Relaxed structures from a DFT study of one Ca atom on free-standing graphene with a divacancy whose 4 rim atoms are replaced by N and O in turn

They can include metastable forms and reference structures, such as a clean host or a free molecule. Learned potentials proposed many of the starting structures, and made any amorphous part.

A slab (C66CaN2O2), relaxed in r2SCAN+rVV10:
71
Lattice="14.7285 0 0 -7.3642 12.7552 0 0 0 14" pbc="T T F"
O -0.58 1.836 6.348
C 4.296 1.788 6.342
C 3.079 2.508 6.333
C 5.529 2.482 6.344
C 0.627 3.928 6.335
C 3.075 3.915 6.318
C 5.529 3.897 6.342
C -0.6 4.632 6.338
C 1.852 4.628 6.321
C 4.306 4.61 6.326
C -0.616 6.035 6.339
C 1.838 6.039 6.321
C 4.295 6.021 6.339
C 0.611 6.747 6.331
C 3.067 6.733 6.332
C 0.602 8.158 6.348
C 9.219 0.346 6.401
N 1.856 0.416 6.43
C 4.277 0.364 6.367
C 6.747 0.352 6.368
C 1.851 1.783 6.359
C 6.76 1.768 6.364
C 9.233 1.759 6.409
C 0.653 2.535 6.355
C 7.995 2.47 6.385
C 10.476 2.453 6.426
C 12.912 2.508 6.4
C -1.825 3.897 6.373
C 7.988 3.884 6.39
C 10.454 3.875 6.408
C 6.759 4.596 6.373
C 9.216 4.592 6.406
C 11.665 4.601 6.394
C -3.07 6.024 6.391
C 6.749 6.006 6.399
C 9.209 6.006 6.424
C -1.849 6.747 6.368
C 5.523 6.716 6.382
C 7.975 6.718 6.443
C 10.429 6.73 6.417
C 3.056 8.144 6.358
C 5.508 8.125 6.423
C -4.307 8.153 6.436
C -1.857 8.161 6.38
C 4.287 8.838 6.403
C -3.094 8.877 6.416
C -0.628 8.868 6.366
C 1.833 8.856 6.361
C -3.118 10.299 6.424
C -0.634 10.282 6.374
C 1.833 10.271 6.386
C -1.872 10.993 6.387
C 0.601 10.984 6.377
C 3.066 10.963 6.429
C -1.856 12.405 6.372
C 0.616 12.399 6.38
C 3.086 12.386 6.438
C -4.341 12.464 6.419
C 11.703 0.286 6.511
C 11.731 1.73 6.456
C 7.96 8.12 6.501
C 6.732 8.826 6.504
C 9.183 8.855 6.501
C -5.554 10.245 6.548
C 4.285 10.245 6.451
C -4.373 11.02 6.473
C 6.704 10.214 6.575
C 5.51 10.965 6.552
O 7.935 10.899 6.738
N 5.501 12.332 6.654
Ca 0.044 0.137 7.682

A slab (C66CaN2O2), relaxed in r2SCAN+rVV10:
71
Lattice="14.7285 0 0 -7.3642 12.7552 0 0 0 14" pbc="T T F"
C 5.529 2.482 6.339
C 3.075 3.916 6.326
C 5.529 3.897 6.331
C 1.853 4.629 6.331
C 4.306 4.611 6.318
C 6.759 4.596 6.349
C -0.615 6.036 6.345
C 1.838 6.04 6.318
C 4.295 6.021 6.317
C 0.611 6.748 6.328
C 3.067 6.734 6.312
C 5.523 6.715 6.344
C 3.056 8.144 6.324
C 0.602 8.158 6.331
C -0.628 8.869 6.349
C 1.833 8.857 6.33
C 1.833 10.272 6.35
C 0.601 10.985 6.35
C 9.219 0.347 6.372
C 4.276 0.365 6.371
C 6.747 0.353 6.352
C 11.731 1.732 6.446
O -0.577 1.841 6.433
C 1.852 1.786 6.396
C 4.296 1.789 6.35
C 6.76 1.769 6.35
C 9.233 1.759 6.385
C 0.655 2.538 6.397
C 3.079 2.509 6.351
C 7.995 2.47 6.365
C 10.477 2.454 6.408
C 12.912 2.51 6.422
C -1.824 3.899 6.387
C 0.628 3.93 6.362
C 7.988 3.885 6.366
C 10.454 3.876 6.39
C -0.6 4.634 6.361
C 9.216 4.592 6.38
C 11.666 4.602 6.384
C -3.07 6.024 6.375
C 6.749 6.007 6.362
C 9.209 6.006 6.389
C -1.849 6.748 6.36
C 7.976 6.718 6.398
C 10.43 6.73 6.388
C 5.508 8.125 6.372
C 7.96 8.12 6.444
C -4.306 8.153 6.403
C -1.856 8.162 6.364
C 4.287 8.838 6.355
C 6.732 8.825 6.442
C -3.094 8.878 6.392
C 4.284 10.245 6.398
C -3.117 10.3 6.405
C -0.634 10.283 6.353
C -1.872 10.994 6.371
C 3.066 10.964 6.384
C -1.857 12.406 6.361
C 0.616 12.4 6.355
C 3.086 12.387 6.401
C -4.341 12.466 6.431
C 11.703 0.286 6.478
N 1.857 0.419 6.477
C 9.184 8.855 6.452
C -5.554 10.244 6.503
C 6.704 10.214 6.508
C -4.372 11.021 6.456
C 5.51 10.965 6.491
N 5.502 12.331 6.599
O 7.934 10.9 6.661
Ca 0.024 0.079 7.688

A slab (C66CaN2O2), relaxed in r2SCAN+rVV10:
71
Lattice="14.7285 0 0 -7.3642 12.7552 0 0 0 14" pbc="T T F"
O 13.43 2.091 5.942
Ca 0.039 0.515 6.68
C 12.769 2.514 6.934
C -1.834 3.902 7.414
C 11.664 1.732 7.456
N 5.487 12.358 7.523
C 11.685 0.299 7.564
C 10.446 3.885 7.649
C -0.603 4.563 7.638
C 11.674 4.601 7.585
O 7.95 10.933 7.564
C 10.458 2.455 7.676
C -3.06 6.02 7.695
C -0.611 5.988 7.749
C -1.836 6.721 7.728
C 10.437 6.736 7.737
C 7.977 8.144 7.749
C 9.195 8.866 7.731
C -5.551 10.278 7.717
C 6.729 10.251 7.672
C 5.512 10.998 7.66
C 9.223 0.341 7.835
C 9.233 1.763 7.825
C 0.643 3.825 7.846
C 9.23 4.597 7.76
C 9.22 6.024 7.757
C 7.989 6.737 7.793
C -1.844 8.149 7.79
C 5.521 8.145 7.836
C -4.298 8.16 7.756
C -0.621 8.848 7.849
C 4.296 8.846 7.842
C -3.078 8.873 7.788
C 6.741 8.859 7.759
C -3.103 10.293 7.843
C 4.298 10.255 7.773
C -4.358 11.021 7.825
C 3.067 10.964 7.806
C 3.075 12.379 7.754
C 8.012 2.479 7.902
C 8.003 3.895 7.869
C 1.855 4.587 7.937
C 6.778 4.612 7.924
C 1.849 6.006 7.903
C 4.313 6.026 7.949
C 6.764 6.025 7.872
C 0.614 6.71 7.853
C 3.072 6.721 7.923
C 5.538 6.731 7.894
C 0.609 8.126 7.87
C 3.064 8.136 7.89
C 1.837 8.838 7.884
C -0.628 10.268 7.89
C 1.837 10.259 7.869
C -1.858 10.983 7.905
C 0.611 10.974 7.895
C 0.628 12.39 7.906
C -4.307 12.476 7.948
N 1.932 0.423 7.975
C 4.326 0.374 8.013
C 6.768 0.351 7.962
C 1.918 1.801 8.043
C 6.785 1.772 7.976
C 0.654 2.427 7.962
C 5.572 2.491 8.026
C 3.101 3.912 8.024
C 5.556 3.909 8.003
C 4.327 4.619 8.008
C -1.828 12.406 7.969
C 4.347 1.788 8.053
C 3.137 2.508 8.058
